Computed values

| compound | space group | system | method | result |
|---|---|---|---|---|
| NbWS2Se2 | Cm | sheet, 2 layers | optB86b-vdW | electronic density of states near the Fermi level (within about 0.2 eV) 0.533 states/eV per atom |
| tetragonal BaNi2As2 | I4/mmm | (100) surface, 6.2 Å film | DFT-PBE | electronic density of states near the Fermi level (within about 0.2 eV) 0.778 states/eV per atom |
| HfTe$_{2}$ | No. 164 | - | optB88-vdW | electronic density of states near the Fermi level (within about 0.2 eV) 0.289 states/eV per atom; mean Fermi velocity ⟨v$_{F}$⟩ 4.994 10⁵ m/s |
| Nb$_{3}$B$_{2}$ (100) surface | No. 127 | 6.2 Å film | DFT-PBEsol | electronic density of states near the Fermi level (within about 0.2 eV) 0.859 states/eV per atom |